DFT results

H interstitial close to the SiO2/Si(001) interface, 1.5% biaxially compressed, 1.4 Å deep in the amorphous SiO2 measured from interface #1, number of bonds: 1 to Si for charge +1 e, 1 to O for charge -1 e by HSE06 (remark: one site in one model; one charge is only metastable; its rebonding leaves an atom further out short of a bond; the H stays a proton, with its electrons on the stack's own atoms; this method missed its lab check) => +1/0 CTL with respect to the VBM of Si 1.46 eV, distance of the (+1/0) trap level below EC of Si -0.51 eV, thermodynamic transition level ε(+1/0) relative to the valence band maximum of amorphous SiO2 5.08 eV, conduction band minimum of amorphous SiO2 minus the (+1/0) charge transition level 2.39 eV, +1/-1 CTL with respect to the VBM of Si 1.27 eV, distance of the (+1/-1) trap level below EC of Si -0.32 eV
O interstitial in amorphous In-Ga-O (In:Ga = 2:1), averaged across sites by DD-PBE0 + transition-state theory with r2SCAN prefactors (remark: a learned potential made the glass; not checked against measurements; it may sooner change its charge at some sites; a lower hop is often missed) => log10(rate/s⁻¹) of the lowest-barrier onward hop of the spare oxide ion, q = -2, T = 100 °C 2.1, log10(rate/s⁻¹) of the lowest-barrier onward hop of the spare oxide ion, q = -2, T = 250 °C 5.3, log10(rate/s⁻¹) of the lowest-barrier onward hop of the spare oxide ion, q = -2, T = 400 °C 7.0
reconstructed alpha-cristobalite SiO2(101) slab with NH2, 1.2 NH2 per nm² swapped for F, reaction NH2(surface) + HF(g) → F(surface) + NH3(g), 1.63 nm² supercell by HSE06//r2SCAN+rVV10 (remark: not checked against measurements; the surface is metastable, as it has a lower form) => average reaction energy from zero to this coverage -0.87 eV, ΔEr averaged over the coverage interval starting at 0.6 nm⁻² and ending at this coverage -0.91 eV
migration of the H atom deeper into ZrSi2 at its Si-terminated (021) surface, axes c < a < b, 1.6 H atoms/nm², from its most stable site on the surface to that up to 2.58 Å deep, no tunneling by rev-vdW-DF2 + harmonic transition-state theory (remark: not checked against measurements) => log₁₀[k(200 °C)/s⁻¹] 4.1, log₁₀[k(300 °C)/s⁻¹] 5.7, log₁₀[k(400 °C)/s⁻¹] 6.8
gallium nitride GaN, Na(i), direction-averaged, defect charge +1, carrier-phonon scattering not included by HSE06 (partly with r2SCAN force constants) + T-matrix and Boltzmann transport (remark: the same calculation in r2SCAN missed its lab check on dopants that give free carriers; the defect's scattering is probably a little low) => κL at 300 K with 1 × 10¹⁷ defects/cm³ 238 W/(m K), κL at 300 K with 1 × 10¹⁸ defects/cm³ 235 W/(m K), lattice thermal conductivity at 300 K for a defect concentration of 1 × 10¹⁹ cm⁻³ 214 W/(m K), lattice contribution to the thermal conductivity at 300 K with 1 × 10²⁰ defects per cm³ 147 W/(m K), lattice thermal conductivity (LTC) with 1 × 10^21 defects/cm^3 at T = 300 K 73.5 W/(m K)
adsorbate-free InP(111)A in its (2×2) phase, reaction GaCl3(g) → GaCl2* + Cl* (dissociative adsorption; GaCl2 goes to the P atom and Cl to the In atom) at two bonded surface atoms (bare In and bare P), 1.80 nm² supercell by r2SCAN+rVV10 (remark: this method missed its lab check on barriers) => energy barrier measured from the adsorbed state 0.13 eV, ETS − E(separated reactants) -2.06 eV
a-In-Ga-O (cation ratio In:Ga = 3:1), O atom (bonded to 3 In at 2.06 to 2.19 Å), quenched structure 6, no defects by r2SCAN with semicore states (remark: such values missed their lab check; a learned potential made the glass) => ¹⁷O quadrupolar coupling constant C_Q 5.20 MHz
Ge(111) with every atop Ge site capped by one H atom, ordered monolayer of the alkene C20H40 (Ge-H* + R-CH=CH2 → Ge-CH2CH2R*, R = octadecyl), coverage 3.61 molecules nm⁻², 1 per surface cell by r2SCAN+rVV10 on rev-vdW-DF2 geometries (remark: not checked against measurements) => average reaction energy per adsorbate (uncoated surface and gas as reference, negative = favourable) -2.94 eV
melt-quenched amorphous InGaZnO4 (quench rate 270 K/ps), Ga atom (bonded to 4 O; 3.39 Å from the defect) at two interstitial H from a split H2 (charge 0; as one H on metal and a hydroxyl; the metals nearest to either H are Zn at 1.7 Å, In at 2.1 Å, Zn at 2.5 Å, Zn at 2.5 Å and In at 2.7 Å) by LAK on r2SCAN geometries (remark: such values missed their lab check; a learned potential made the glass) => ⁷¹Ga quadrupolar coupling constant C_Q -16.9 MHz
the aqueous oxidation of the Si-Si bond of SiHF-Si on an edge of a ten-atom cage cut from silicon and capped with H, as on a (100) face (a cluster model of silicon) by H2O2 with HCl, 3 further explicit waters, etchant at 1 mol/L, its parts already together, one-step oxidation by ωB97M-V/C-PCM//B3LYP-D4 (remark: this method missed its lab check) => free energy of activation ΔG_act (25 °C, max. rise from reactants or any prior minimum) 94.9 kJ/mol, log₁₀(k_TST/s⁻¹) per bond (25 °C, [preassociated etchant] = 1 M) -3.8
zinc-blende GaP (space group F-43m), Cd on Ga's site next to a vacancy of P, in its lowest form at each charge by DD-r2SCAN (remark: not checked against measurements) => relaxation volume ΔV_rel of the 0 charge state -9.6 Å³, strain derivative of the formation energy in charge state 0 under tensile biaxial strain in the (001) plane 62 meV/%, rate of change of the formation energy with uniaxial-stress tensile strain along [110], q = 0, lowest value over orientations 8 meV/%, highest slope of formation energy vs. tensile strain among defect orientations, uniaxial stress along [110], charge 0 52 meV/%
an extra Ge atom in organosilicate glass (SiCOH) with one methyl group to three Si, Fermi level at mid-gap by HSE06 on r2SCAN geometries (remark: not checked against measurements; the glass is a bond-switching model; a higher charge may be more stable; no lower charge was tried) => ground-state charge state 0.00 e